Simulation summary

Ruddlesden-Popper dibarium stannate in I4/mmm, under biaxial strain of +1.6% in the (001) plane, other dimensions fixed | PBEsol | lowest Γ-point phonon frequency excluding acoustic modes (imaginary reported as negative): 78.12 1/cm | average ε_∞: 4.412 | isotropically averaged refractive index n(λ → ∞): 2.101 | birefringence (n_e − n_o): 0.030
orthorhombic CdZn3Se3Te in Pmm2 | LDA | lowest Γ-point phonon frequency excluding acoustic modes (imaginary reported as negative): 41.23 1/cm
monoclinic scandium orthoniobate in C2/m | MACE-MPA-0 (machine-learned potential) | lowest Γ-point phonon frequency excluding acoustic modes (imaginary reported as negative): 82.22 1/cm
orthorhombic LaCu4In in Cmmm | PET-OMAD-S (machine-learned potential) | lowest Γ-point phonon frequency excluding acoustic modes (imaginary reported as negative): 54.73 1/cm
tetragonal La4Pd2Zn2BC in I4/mmm | MACE-MPA-0 (machine-learned potential) | lowest Γ-point phonon frequency excluding acoustic modes (imaginary reported as negative): -30.13 1/cm
cubic Ga4SbAs3 in P-43m | r2SCAN | lowest Γ-point phonon frequency excluding acoustic modes (imaginary reported as negative): 75.51 1/cm | mean κ_lat (T = 300 K): 27.25 W/m-K | orientation-averaged phonon thermal conductivity at 300 K for isotopically pure material: 27.79 W/m-K
SrPb2SnTe4 in P4/mmm | MACE-MPA-0 (machine-learned potential) | lowest Γ-point phonon frequency excluding acoustic modes (imaginary reported as negative): -40.93 1/cm
4H-elemental silver in P63/mmc | PBEsol | lowest Γ-point phonon frequency excluding acoustic modes (imaginary reported as negative): 52.91 1/cm
trigonal RaCd2Sb2 in P-3m1 | HSE06 | lowest Γ-point phonon frequency excluding acoustic modes (imaginary reported as negative): 41.10 1/cm
trigonal Zn2STe in P3m1, -1.2% isotropic strain within the (11-20) plane | PBEsol | lowest Γ-point phonon frequency excluding acoustic modes (imaginary reported as negative): 27.76 1/cm
tetragonal Pb2TiSiO6 in P4/mmm | MACE-MPA-0 (machine-learned potential) | lowest Γ-point phonon frequency excluding acoustic modes (imaginary reported as negative): -314.9 1/cm
orthorhombic BaCu2HfS4 in I222, lattice parameters set to BaCu2HfSe4 values | PBEsol | lowest Γ-point phonon frequency excluding acoustic modes (imaginary reported as negative): 16.99 1/cm | average ε_∞: 6.059 | isotropically averaged refractive index n(λ → ∞): 2.462
D03 Cu3Al | LDA | lowest Γ-point phonon frequency excluding acoustic modes (imaginary reported as negative): 188.8 1/cm
trigonal barium metatantalate in P-31m | LDA | lowest Γ-point phonon frequency excluding acoustic modes (imaginary reported as negative): 25.75 1/cm
rhombohedral AuTaO3 in R-3c | r2SCAN | lowest Γ-point phonon frequency excluding acoustic modes (imaginary reported as negative): -49.32 1/cm
tetragonal FeAuNi in I4mm | r2SCAN | lowest Γ-point phonon frequency excluding acoustic modes (imaginary reported as negative): 103.5 1/cm